compound  space group  method  result
La4SnGeTe2  P2/m  r2SCAN+rVV10  La-5d N(EF) per eV per La atom 0.11; La-4f N(EF) per eV per La atom 0.023; Sn-5s N(EF) per eV per Sn atom 0.00; Sn-5p N(EF) per eV per Sn atom 0.21; Ge-4s N(EF) per eV per Ge atom 0.00; Ge-4p N(EF) per eV per Ge atom 0.12
La2Ni3As  Fmmm  DFT-r2SCAN  La-5d N(EF) per eV per La atom 0.48; La-4f N(EF) per eV per La atom 0.047; Ni-3d N(EF) per eV per Ni atom 0.45; As-4s N(EF) per eV per As atom 0.015; As-4p N(EF) per eV per As atom 0.24
Sc8MgNi2  C2/m  DFT-r2SCAN  Sc-3d N(EF) per eV per Sc atom 0.77; Ni-3d N(EF) per eV per Ni atom 0.21
Ba5In3Ga2Sn  P-6m2  DFT-r2SCAN  Ba-5d N(EF) per eV per Ba atom 0.24; In-5s N(EF) per eV per In atom 0.017; In-5p N(EF) per eV per In atom 0.20; Ga-4s N(EF) per eV per Ga atom 0.022; Ga-4p N(EF) per eV per Ga atom 0.35; Sn-5s N(EF) per eV per Sn atom 0.003
RhIrPt  I4mm  DFT-r2SCAN  Rh-4d N(EF) per eV per Rh atom 1.47; Ir-5d N(EF) per eV per Ir atom 1.49; Pt-5d N(EF) per eV per Pt atom 0.89
Ba4Pt3Zn  Pmm2  DFT-r2SCAN  Ba-5d N(EF) per eV per Ba atom 0.57; Pt-5d N(EF) per eV per Pt atom 0.093; Zn-3d N(EF) per eV per Zn atom 0.007
Hf4InSiC2  P-6m2  DFT-r2SCAN  Hf-5d N(EF) per eV per Hf atom 0.49; In-5s N(EF) per eV per In atom 0.023; In-5p N(EF) per eV per In atom 0.15; Si-3p N(EF) per eV per Si atom 0.29; C-2p N(EF) per eV per C atom 0.054
Pd2Cu4Au3  C2/m  DFT-r2SCAN  Pd-4d N(EF) per eV per Pd atom 0.29; Cu-3d N(EF) per eV per Cu atom 0.12; Au-5d N(EF) per eV per Au atom 0.093
CeCr2B6  Immm  DFT-r2SCAN  Ce-5d N(EF) per eV per Ce atom 0.14; Ce-4f N(EF) per eV per Ce atom 0.78; Cr-3d N(EF) per eV per Cr atom 0.72; B-2p N(EF) per eV per B atom 0.069
Ba5Ga2Al3Pb  P-6m2  DFT-r2SCAN  Ba-5d N(EF) per eV per Ba atom 0.19; Ga-4s N(EF) per eV per Ga atom 0.023; Ga-4p N(EF) per eV per Ga atom 0.30; Al-3p N(EF) per eV per Al atom 0.18; Pb-6s N(EF) per eV per Pb atom 0.002; Pb-6p N(EF) per eV per Pb atom 0.36
Au3Sb  Cmcm  DFT-r2SCAN  Au-5d N(EF) per eV per Au atom 0.075; Sb-5s N(EF) per eV per Sb atom 0.057; Sb-5p N(EF) per eV per Sb atom 0.44
SrHfCu10  Pmmm  DFT-r2SCAN  Sr-4d N(EF) per eV per Sr atom 0.46; Hf-5d N(EF) per eV per Hf atom 1.50; Cu-3d N(EF) per eV per Cu atom 0.14
Pt8Au  Immm  DFT-r2SCAN  Pt-5d N(EF) per eV per Pt atom 1.59; Au-5d N(EF) per eV per Au atom 0.42
ZrMo  P4/nmm  DFT-r2SCAN  Zr-4d N(EF) per eV per Zr atom 0.94; Mo-4d N(EF) per eV per Mo atom 0.56
B2 TaRu  Pm-3m  DFT-r2SCAN  Ta-5d N(EF) per eV per Ta atom 1.04; Ru-4d N(EF) per eV per Ru atom 0.78
La3GaN  Pm-3m  r2SCAN+rVV10  La-5d N(EF) per eV per La atom 0.57; La-4f N(EF) per eV per La atom 0.058; Ga-4s N(EF) per eV per Ga atom 0.003; Ga-4p N(EF) per eV per Ga atom 0.23; N-2p N(EF) per eV per N atom 0.035